{"formula": "RbGaSnTe4", "sg": "P4/nbm", "xc": "r2SCAN+rVV10", "density ρ [g/cc]": 4.88, "decomposition energy ΔE_d (compound minus competing phases) [meV per atom]": 6, "crystal binding energy relative to isolated atoms [eV atom⁻¹]": 3.04}
{"formula": "trigonal LuAsOBr", "sg": "P-3m1", "xc": "r2SCAN+rVV10", "density ρ [g/cc]": 6.68, "decomposition energy ΔE_d (compound minus competing phases) [meV per atom]": 14, "crystal binding energy relative to isolated atoms [eV atom⁻¹]": 5.38}
{"formula": "hexagonal Ge2Sb2Te5", "sg": "P-3m1", "experiment": "density = 6.35 g/cm³ (trigonal, single crystal, X-ray density)", "xc": "r2SCAN+D4", "density ρ [g/cc]": 6.17, "decomposition energy ΔE_d (compound minus competing phases) [meV per atom]": 30, "DOS at E_F [per eV per atom]": 0.05}
{"formula": "Ni2FeO4", "sg": "C2/m", "xc": "r2SCAN+U", "density ρ [g/cc]": 5.48, "decomposition energy ΔE_d (compound minus competing phases) [meV per atom]": 93, "DOS at E_F [per eV per atom]": 0.34}